Computed values

crystal	space group	system	functional	remark	result
orthorhombic Ga2Ge2Ir2RuZn	No. 52	-	HSE06	k-mesh untested	a-axis lattice thermal conductivity at 300 K (BTE, HSE06) 2.18 W m-1 K-1; b-axis lattice thermal conductivity at 300 K (HSE06, phonon BTE) 2.32 W m-1 K-1; lattice part of the thermal conductivity parallel to c at 300 K (Boltzmann transport theory, HSE06 hybrid DFT) 1.69 W m-1 K-1; orientation-averaged phonon thermal conductivity at 300 K excluding phonon-isotope scattering (BTE with the HSE06 hybrid functional) 2.08 W m-1 K-1; lattice thermal conductivity along the most conductive direction at 300 K from the Boltzmann transport equation with HSE06 2.32 W m-1 K-1
hexagonal CdN2W	No. 186	ISPIN = 1	r2SCAN+rVV10	-	formation energy per atom -0.24 eV atom⁻¹